DFT results

r²SCAN+rVV10 predicts that VMo5ZrN7 (R3m) (remark: doubtful) has a net magnetization of 0.1 Bohr magnetons per atom. optB86b-vdW gives tetragonal thorium iron silicide ThFe2Si2 (I4/mmm, no. 139) (-1.2% uniaxial strain parallel to [100]) an average DOS within approximately ±0.2 eV of the Fermi level of 0.628 states/eV per atom. vdW-DF-C09 predicts that monoclinic SbB3P3As (Cm, no. 8) (in the unit cell of AlB3P3As) has an average DOS within approximately ±0.2 eV of the Fermi level of 0.173 states/eV per atom. DFT (r2SCAN) predicts that tetragonal iron indium nitride Fe6In2N (P4/mmm, no. 123) has an average DOS within approximately ±0.2 eV of the Fermi level of 0.547 states/eV per atom, a spin polarization near EF of -60.55 % and a largest local spin magnetic moment μ_spin of 2.763 μB. OFR2 gives hexagonal intermetallic Co4Fe3Pd (P-6m2, no. 187) a mean atomic volume of 11 Å³ per atom. TASK predicts that GaAsO4 (P21/c) (on the lattice of ScAsO4) has a reciprocal of the direction-averaged inverse hole effective mass of 1.537 mₑ. HSE06+D3 gives cubic lead hydride PbH4 (I-43m, no. 217) a conduction-band effective mass of 2.49 mₑ. DFT (PBEsol) gives PbCdSeTe (P3m1) a mean atomic volume of 35 Å³ per atom.